Relaxed structures from a DFT study of Si on Sb's site at the Ga core of the 90° Shockley partial in GaSb (F-43m)

They can include metastable forms and reference structures, such as a clean host or a free molecule. Learned potentials proposed many of the starting structures, and made any amorphous part.

The defect in the dipole's cell (Ga288Sb287Si, net moment 0.7 μB), relaxed in r2SCAN:
576
Lattice="21.2393 -21.3152 0.0118 23.7565 21.3152 -0.032 0 0 17.3492" pbc="T T T"
Sb 22.131 -18.206 0.012
Ga 24.617 -17.324 0.011
Sb 24.502 -14.662 0.007
Sb 16.977 -14.636 0.01
Ga 19.489 -13.751 0.013
Ga 26.979 -13.735 0.001
Sb 11.882 -11.091 0.021
Sb 19.448 -11.088 0.009
Sb 26.922 -11.091 0
Ga 21.959 -10.209 0.006
Sb 29.426 -7.571 -0.004
Sb 21.986 -7.548 0.007
Ga 24.494 -6.661 0.003
Ga 31.916 -6.708 0.017
Ga 9.308 -6.612 0.016
Ga 16.985 -6.644 0.001
Sb 31.965 -4.056 0.016
Sb 17.103 -3.983 -0.005
Sb 24.611 -3.998 0.003
Sb 9.217 -3.947 0.018
Ga 4.152 -3.089 0.018
Ga 19.654 -3.108 0.001
Ga 27.121 -3.1 -0.006
Sb 20.006 -0.46 0.001
Ga 1.238 0.452 0.031
Sb 22.851 3.104 -0.003
Sb 38.354 3.064 0.004
Sb 15.507 3.228 -0.002
Ga 25.376 4.012 -0.004
Ga 40.852 4.019 -0.011
Ga 17.985 4.051 0
Sb 33.098 6.608 0.023
Sb 18.062 6.685 0.006
Sb 25.499 6.67 -0.002
Ga 35.629 7.528 -0.006
Ga 20.546 7.563 -0.002
Ga 28.021 7.552 0.002
Sb 13.114 10.162 -0.016
Sb 20.573 10.211 0.002
Sb 28.064 10.217 -0.001
Ga 15.597 11.033 0.026
Ga 23.059 11.111 -0.007
Ga 30.581 11.105 0.012
Sb 23.024 13.767 -0.01
Sb 30.558 13.777 -0.005
Ga 18.05 14.569 -0.015
Ga 25.517 14.663 -0.012
Sb 25.412 17.321 -0.019
Ga 20.401 18.182 -0.017
Sb 3.781 -0.436 0.095
Ga 8.571 0.692 0.074
Ga 33.074 3.913 0.069
Sb 15.578 13.673 0.067
Ga 34.464 -3.263 0.188
Ga 14.93 0.668 0.334
Sb 34.985 -0.683 0.695
Ga 12.633 0.668 1.334
Sb 37.624 -0.657 1.918
Ga 7.151 3.977 1.94
Sb 13.223 -3.849 2.002
Sb 11.846 3.159 1.997
Sb 28.197 -14.682 2.139
Sb 30.624 -11.112 2.145
Ga 13.174 -6.54 2.094
Ga 15.853 -3.044 2.143
Sb 31.103 -0.499 2.121
Ga 26.277 0.46 2.092
Ga 42.516 0.473 2.137
Ga 14.263 4.139 2.124
Ga 9.408 7.573 2.085
Sb 21.652 17.29 2.15
Ga 24.122 18.197 2.147
Sb 18.394 -18.191 2.178
Ga 20.888 -17.294 2.179
Sb 20.759 -14.642 2.176
Ga 15.66 -13.792 2.179
Ga 23.256 -13.762 2.167
Sb 15.653 -11.103 2.171
Sb 23.205 -11.105 2.17
Ga 33.121 -10.297 2.159
Ga 10.624 -10.156 2.194
Ga 18.179 -10.208 2.18
Ga 25.696 -10.213 2.17
Sb 33.112 -7.669 2.165
Sb 25.716 -7.559 2.17
Sb 10.636 -7.458 2.18
Sb 18.214 -7.534 2.186
Ga 20.742 -6.66 2.178
Ga 28.209 -6.679 2.162
Sb 5.465 -3.951 2.192
Sb 20.865 -3.996 2.184
Sb 28.302 -4.021 2.163
Ga 38.002 -3.273 2.167
Ga 30.796 -3.158 2.187
Ga 23.392 -3.096 2.168
Ga 7.973 -2.986 2.215
Sb 16.401 -0.428 2.241
Sb 23.727 -0.445 2.15
Ga 18.894 0.447 2.199
Ga 5.099 0.472 2.245
Sb 4.655 3.117 2.155
Sb 19.142 3.103 2.172
Sb 26.635 3.108 2.152
Ga 36.937 3.862 2.166
Ga 21.639 4 2.169
Ga 29.206 3.97 2.16
Sb 29.295 6.646 2.162
Sb 36.886 6.572 2.156
Sb 14.343 6.749 2.168
Sb 21.761 6.657 2.167
Ga 31.84 7.51 2.205
Ga 16.839 7.554 2.175
Ga 24.259 7.564 2.167
Sb 16.849 10.187 2.189
Sb 24.304 10.225 2.165
Sb 31.869 10.206 2.178
Ga 19.326 11.084 2.17
Ga 26.81 11.122 2.165
Sb 19.289 13.732 2.169
Sb 26.792 13.787 2.16
Ga 21.763 14.637 2.16
Ga 29.301 14.697 2.166
Sb 23.778 20.855 2.155
Ga 35.585 -6.82 2.275
Sb 34.289 3.011 2.291
Sb 35.559 -4.188 2.376
Sb 7.697 -0.323 2.372
Ga 33.548 0.445 2.611
Sb 12.662 -0.372 3.869
Ga 12.075 -2.967 4.228
Sb 41.229 -0.463 4.243
Ga 29.871 0.448 4.241
Ga 38.654 0.453 4.2
Ga 10.668 4.084 4.217
Sb 10.647 6.72 4.245
Sb 22.15 -18.2 4.341
Ga 24.637 -17.308 4.327
Sb 24.489 -14.66 4.339
Sb 16.974 -14.649 4.342
Ga 19.488 -13.762 4.341
Ga 26.977 -13.794 4.314
Sb 19.45 -11.101 4.341
Sb 26.912 -11.142 4.329
Ga 29.389 -10.262 4.318
Ga 14.396 -10.155 4.329
Ga 21.96 -10.219 4.338
Sb 21.991 -7.559 4.339
Sb 29.381 -7.628 4.33
Sb 14.411 -7.46 4.302
Ga 31.88 -6.855 4.333
Ga 24.494 -6.662 4.336
Sb 31.88 -4.237 4.331
Sb 24.609 -4.004 4.332
Ga 4.121 -3.109 4.348
Ga 19.62 -3.086 4.348
Ga 27.113 -3.11 4.328
Sb 3.764 -0.451 4.343
Sb 27.383 -0.454 4.302
Ga 1.256 0.462 4.324
Sb 15.422 3.101 4.271
Sb 22.865 3.104 4.333
Sb 38.322 3.098 4.319
Sb 8.187 3.23 4.274
Ga 17.91 3.981 4.332
Ga 25.391 4.007 4.324
Ga 40.848 4.006 4.306
Sb 18.031 6.636 4.342
Sb 25.514 6.672 4.328
Ga 20.52 7.53 4.334
Ga 35.63 7.512 4.335
Ga 13.118 7.588 4.336
Ga 28.037 7.565 4.326
Sb 13.114 10.213 4.341
Sb 20.558 10.184 4.333
Sb 28.088 10.239 4.327
Ga 23.044 11.094 4.334
Ga 30.611 11.15 4.337
Sb 23.012 13.752 4.329
Sb 30.622 13.84 4.327
Ga 18.051 14.594 4.347
Ga 25.503 14.646 4.325
Sb 25.389 17.303 4.317
Ga 20.409 18.2 4.313
Sb 11.883 -11.103 4.354
Ga 16.96 -6.607 4.353
Ga 9.388 -6.486 4.355
Sb 39.216 -4.073 4.362
Sb 17.046 -3.935 4.362
Sb 9.409 -3.774 4.351
Sb 19.985 -0.439 4.419
Ga 15.146 0.431 4.391
Ga 22.536 0.453 4.358
Sb 30.434 3.065 4.357
Sb 33.092 6.597 4.406
Ga 15.614 11.026 4.367
Sb 15.601 13.654 4.406
Ga 34.289 -3.291 4.542
Ga 33.057 3.9 4.466
Ga 8.772 0.671 4.666
Sb 33.801 -0.696 5.066
Ga 11.052 0.647 5.686
Sb 31.149 -0.672 6.261
Sb 37.666 -0.504 6.433
Ga 42.496 0.458 6.417
Sb 11.814 3.133 6.373
Ga 9.43 7.562 6.436
Sb 18.372 -18.202 6.51
Ga 20.875 -17.308 6.509
Sb 20.746 -14.652 6.515
Sb 28.189 -14.622 6.516
Ga 23.245 -13.772 6.51
Ga 15.708 -13.74 6.51
Sb 15.677 -11.069 6.494
Sb 23.194 -11.115 6.511
Sb 30.63 -11.113 6.486
Ga 33.115 -10.259 6.521
Ga 10.624 -10.161 6.522
Ga 18.2 -10.197 6.508
Ga 25.687 -10.233 6.496
Sb 25.699 -7.581 6.504
Sb 33.108 -7.631 6.53
Sb 10.634 -7.465 6.52
Sb 18.232 -7.534 6.503
Ga 20.757 -6.659 6.506
Ga 28.191 -6.717 6.501
Ga 13.171 -6.549 6.493
Sb 28.253 -4.072 6.504
Sb 5.431 -3.996 6.508
Sb 20.879 -4.001 6.502
Sb 13.216 -3.858 6.481
Ga 30.742 -3.274 6.479
Ga 37.961 -3.17 6.509
Ga 23.406 -3.103 6.503
Ga 7.928 -3.04 6.504
Sb 23.75 -0.454 6.515
Ga 26.257 0.477 6.493
Sb 4.601 3.116 6.504
Sb 19.117 3.091 6.505
Sb 26.615 3.122 6.503
Ga 14.297 3.998 6.463
Ga 21.629 3.986 6.497
Ga 29.166 4.007 6.496
Ga 37.044 3.992 6.527
Ga 7.057 4.057 6.496
Sb 14.325 6.648 6.484
Sb 21.753 6.648 6.502
Sb 29.28 6.672 6.505
Sb 36.953 6.66 6.502
Ga 16.81 7.52 6.511
Ga 24.257 7.547 6.497
Ga 31.817 7.549 6.541
Sb 16.84 10.163 6.533
Sb 24.299 10.208 6.499
Sb 31.86 10.23 6.515
Ga 19.322 11.056 6.503
Ga 26.805 11.1 6.497
Sb 19.298 13.703 6.5
Sb 26.777 13.763 6.492
Ga 21.762 14.644 6.496
Ga 29.283 14.66 6.49
Sb 21.657 17.303 6.487
Ga 24.13 18.209 6.485
Sb 23.804 20.871 6.459
Ga 35.594 -6.806 6.58
Sb 35.566 -4.175 6.649
Ga 15.811 -3.006 6.554
Sb 7.339 -0.426 6.607
Ga 18.672 0.449 6.58
Ga 4.858 0.456 6.552
Sb 34.522 3.064 6.636
Sb 16.07 -0.347 6.735
Ga 35.239 0.49 6.944
Sb 11.065 -0.411 8.202
Ga 30.135 0.45 8.544
Sb 14.446 -7.512 8.64
Ga 11.716 -3.001 8.554
Sb 27.549 -0.458 8.595
Sb 41.389 -0.465 8.624
Ga 38.905 0.437 8.552
Sb 30.472 3.093 8.636
Ga 10.687 4.08 8.561
Sb 10.643 6.708 8.611
Sb 22.128 -18.205 8.686
Ga 24.607 -17.31 8.685
Sb 24.492 -14.654 8.682
Sb 16.978 -14.635 8.685
Ga 19.491 -13.751 8.687
Ga 26.963 -13.728 8.676
Sb 11.882 -11.09 8.695
Sb 19.449 -11.088 8.684
Sb 26.922 -11.085 8.674
Ga 14.407 -10.19 8.668
Ga 21.96 -10.21 8.681
Ga 29.414 -10.219 8.656
Sb 29.427 -7.571 8.671
Sb 21.987 -7.549 8.682
Ga 24.496 -6.665 8.678
Ga 31.917 -6.707 8.691
Ga 9.306 -6.614 8.691
Ga 16.985 -6.645 8.675
Sb 31.965 -4.055 8.691
Sb 39.208 -4.102 8.654
Sb 17.105 -3.984 8.669
Sb 24.612 -4.001 8.677
Sb 9.214 -3.95 8.692
Ga 4.15 -3.099 8.691
Ga 19.655 -3.109 8.675
Ga 27.121 -3.101 8.669
Sb 20.007 -0.461 8.675
Ga 1.232 0.452 8.705
Ga 22.52 0.456 8.658
Sb 8.264 3.109 8.657
Sb 22.848 3.104 8.672
Sb 38.358 3.065 8.679
Sb 15.512 3.23 8.675
Ga 33.074 3.913 8.744
Ga 25.373 4.011 8.671
Ga 40.857 4.02 8.663
Ga 17.989 4.052 8.676
Sb 33.098 6.608 8.698
Sb 18.062 6.685 8.681
Sb 25.497 6.669 8.673
Ga 13.129 7.547 8.65
Ga 35.629 7.529 8.669
Ga 20.546 7.564 8.672
Ga 28.02 7.55 8.677
Sb 13.122 10.176 8.658
Sb 20.572 10.211 8.677
Sb 28.062 10.215 8.673
Ga 15.605 11.041 8.7
Ga 23.059 11.11 8.668
Ga 30.58 11.102 8.686
Sb 15.582 13.679 8.742
Sb 23.023 13.766 8.665
Sb 30.556 13.773 8.67
Ga 18.053 14.572 8.66
Ga 25.515 14.66 8.662
Sb 25.41 17.318 8.655
Ga 20.403 18.184 8.657
Sb 3.773 -0.444 8.768
Ga 8.595 0.434 8.752
Ga 34.465 -3.263 8.863
Ga 14.945 0.669 9.011
Sb 34.986 -0.683 9.369
Ga 12.654 0.662 10.012
Sb 37.625 -0.656 10.592
Sb 13.228 -3.856 10.681
Sb 11.871 3.149 10.704
Sb 28.19 -14.63 10.831
Sb 15.653 -11.103 10.847
Sb 23.205 -11.104 10.847
Sb 30.626 -11.108 10.823
Ga 33.124 -10.294 10.836
Sb 33.112 -7.667 10.84
Sb 25.718 -7.562 10.847
Ga 28.21 -6.68 10.837
Ga 13.175 -6.544 10.77
Sb 28.302 -4.021 10.838
Ga 38.003 -3.272 10.842
Ga 23.393 -3.097 10.842
Ga 15.857 -3.045 10.818
Sb 31.103 -0.499 10.796
Sb 23.727 -0.446 10.824
Ga 26.277 0.46 10.767
Ga 42.516 0.474 10.813
Sb 4.602 3.103 10.846
Sb 19.141 3.102 10.85
Sb 26.634 3.107 10.826
Ga 36.938 3.863 10.84
Ga 7.046 4.046 10.816
Ga 21.638 4 10.845
Ga 29.205 3.969 10.834
Ga 14.283 4.14 10.811
Sb 29.295 6.645 10.837
Sb 36.887 6.572 10.83
Sb 21.759 6.656 10.842
Sb 14.345 6.751 10.847
Ga 9.419 7.577 10.781
Ga 24.257 7.563 10.841
Sb 24.302 10.223 10.84
Ga 19.327 11.085 10.846
Ga 26.808 11.119 10.839
Sb 19.289 13.732 10.844
Sb 26.788 13.782 10.835
Ga 21.764 14.637 10.835
Ga 29.297 14.687 10.842
Sb 21.653 17.291 10.824
Ga 24.123 18.197 10.822
Sb 23.779 20.856 10.833
Sb 18.399 -18.19 10.855
Ga 20.894 -17.293 10.862
Sb 20.759 -14.641 10.852
Ga 15.661 -13.792 10.854
Ga 23.254 -13.76 10.851
Ga 10.623 -10.155 10.869
Ga 18.18 -10.208 10.855
Ga 25.698 -10.217 10.853
Sb 10.635 -7.457 10.857
Sb 18.214 -7.535 10.861
Ga 20.743 -6.66 10.852
Sb 5.457 -3.964 10.87
Sb 20.866 -3.996 10.858
Ga 30.796 -3.159 10.862
Ga 7.966 -3.015 10.905
Sb 16.407 -0.43 10.918
Ga 18.899 0.446 10.876
Ga 5.082 0.46 10.92
Ga 31.84 7.51 10.88
Ga 16.841 7.555 10.851
Sb 16.851 10.188 10.864
Sb 31.868 10.206 10.853
Ga 35.586 -6.819 10.951
Sb 34.289 3.011 10.966
Sb 35.56 -4.187 11.05
Sb 7.671 -0.355 11.088
Ga 33.548 0.445 11.285
Sb 12.661 -0.372 12.548
Ga 12.074 -2.967 12.901
Sb 41.228 -0.463 12.918
Ga 29.871 0.448 12.916
Ga 38.654 0.453 12.875
Ga 10.661 4.084 12.912
Sb 10.647 6.719 12.938
Sb 22.149 -18.2 13.03
Ga 24.636 -17.308 13.044
Sb 24.489 -14.66 13.02
Sb 16.974 -14.649 13.017
Ga 19.488 -13.762 13.019
Ga 26.977 -13.795 13.033
Sb 11.883 -11.103 13.029
Sb 19.45 -11.101 13.017
Sb 26.912 -11.143 13.017
Ga 29.389 -10.263 12.999
Ga 14.395 -10.153 13.005
Ga 21.96 -10.219 13.016
Sb 21.991 -7.559 13.014
Sb 29.38 -7.628 13.006
Sb 14.411 -7.458 12.98
Ga 31.88 -6.856 13.009
Ga 24.494 -6.662 13.011
Ga 16.959 -6.607 13.028
Ga 9.389 -6.487 13.034
Sb 31.88 -4.237 13.006
Sb 39.216 -4.073 13.036
Sb 24.609 -4.004 13.006
Sb 17.047 -3.935 13.038
Sb 9.409 -3.775 13.041
Ga 4.12 -3.11 13.027
Ga 19.621 -3.086 13.023
Ga 27.113 -3.11 13.003
Sb 3.764 -0.453 13.028
Sb 27.382 -0.454 12.977
Ga 1.255 0.462 13.003
Ga 22.537 0.453 13.032
Sb 15.422 3.1 12.962
Sb 22.866 3.104 13.008
Sb 30.434 3.065 13.031
Sb 38.323 3.098 12.994
Sb 8.183 3.234 13.045
Ga 17.91 3.981 13.013
Ga 25.392 4.007 12.998
Ga 40.848 4.006 12.981
Sb 18.03 6.635 13.018
Sb 25.514 6.672 13.003
Ga 20.52 7.53 13.009
Ga 35.63 7.512 13.01
Ga 13.119 7.587 13.015
Ga 28.037 7.565 13.001
Sb 13.113 10.212 13.017
Sb 20.558 10.183 13.009
Sb 28.088 10.239 13.002
Ga 15.614 11.025 13.042
Ga 23.044 11.094 13.009
Ga 30.611 11.151 13.012
Sb 23.012 13.751 13.005
Sb 30.622 13.84 13.003
Ga 18.051 14.593 13.022
Ga 25.503 14.646 13.001
Sb 25.389 17.302 12.993
Ga 20.409 18.2 12.988
Sb 19.987 -0.439 13.096
Ga 15.147 0.429 13.066
Ga 33.057 3.9 13.14
Sb 33.092 6.597 13.08
Sb 15.601 13.654 13.082
Ga 34.289 -3.292 13.217
Ga 8.777 0.668 13.358
Sb 33.801 -0.697 13.741
Ga 11.063 0.655 14.373
Sb 31.149 -0.672 14.936
Sb 37.665 -0.505 15.107
Ga 42.495 0.457 15.093
Sb 11.784 3.142 15.083
Ga 14.272 3.994 15.146
Ga 9.419 7.555 15.134
Sb 23.803 20.871 15.137
Sb 18.367 -18.203 15.187
Ga 20.869 -17.308 15.192
Sb 20.746 -14.652 15.192
Sb 28.196 -14.678 15.209
Ga 23.246 -13.775 15.194
Ga 15.707 -13.74 15.185
Sb 15.676 -11.069 15.169
Sb 23.194 -11.117 15.187
Sb 30.628 -11.119 15.164
Ga 33.112 -10.263 15.198
Ga 10.625 -10.162 15.197
Ga 18.199 -10.197 15.183
Ga 25.685 -10.229 15.179
Sb 25.698 -7.578 15.181
Sb 33.107 -7.635 15.206
Sb 10.635 -7.466 15.197
Sb 18.232 -7.534 15.178
Ga 20.756 -6.659 15.181
Ga 28.19 -6.716 15.176
Ga 13.168 -6.54 15.171
Sb 28.252 -4.071 15.178
Sb 5.438 -3.983 15.186
Sb 20.879 -4.001 15.177
Sb 13.211 -3.846 15.161
Ga 30.741 -3.274 15.154
Ga 37.961 -3.171 15.184
Ga 23.405 -3.102 15.177
Ga 7.933 -3.012 15.196
Ga 15.809 -3.005 15.229
Sb 23.75 -0.453 15.19
Ga 4.872 0.468 15.227
Ga 26.258 0.478 15.168
Sb 4.648 3.126 15.196
Sb 19.12 3.091 15.183
Sb 26.616 3.122 15.178
Ga 21.631 3.987 15.172
Ga 29.167 4.007 15.171
Ga 37.043 3.991 15.201
Sb 14.321 6.644 15.162
Sb 21.755 6.649 15.177
Sb 29.28 6.672 15.18
Sb 36.952 6.66 15.177
Ga 16.807 7.518 15.187
Ga 24.258 7.549 15.172
Ga 31.817 7.549 15.216
Sb 16.837 10.161 15.208
Sb 24.301 10.211 15.174
Sb 31.861 10.231 15.19
Ga 19.321 11.055 15.178
Ga 26.808 11.104 15.172
Sb 19.297 13.702 15.175
Sb 26.781 13.768 15.167
Ga 21.761 14.643 15.171
Ga 29.287 14.669 15.166
Sb 21.656 17.302 15.162
Ga 24.129 18.209 15.161
Ga 35.593 -6.808 15.255
Sb 35.566 -4.176 15.324
Sb 7.358 -0.397 15.328
Ga 18.672 0.45 15.255
Sb 34.522 3.064 15.31
Sb 16.069 -0.347 15.411
Ga 7.157 3.984 15.374
Ga 35.238 0.49 15.619
Sb 11.003 -0.383 16.897
Ga 11.707 -2.968 17.23
Ga 38.904 0.436 17.227
Ga 30.135 0.451 17.218
Ga 10.499 4.012 17.243
Ga 14.407 -10.188 17.342
Ga 29.412 -10.218 17.331
Sb 14.445 -7.51 17.314
Sb 39.205 -4.104 17.328
Sb 27.55 -0.457 17.27
Sb 41.387 -0.467 17.299
Ga 22.52 0.456 17.333
Si 8.283 3.128 17.332
Sb 30.472 3.094 17.311
Sb 10.632 6.659 17.287
Ga 13.108 7.529 17.325
